DFT results

Crystal & System & Theory & Remark & net spin magnetization summed over all Ge sites [electrons] & net spin magnetization summed over all H sites [electrons] & net spin magnetization summed over all Hf sites [electrons] & net spin magnetization summed over all O sites [electrons] \\
\hline
α-quartz GeO2 & H_i–Hf_Ge, 0 charge state, S = 1/2, symmetry close to C1 & PBEsol on HSE06 geometries & this charge is never the stable one & 0.41 & 0.02 & 0.05 & 0.52 \\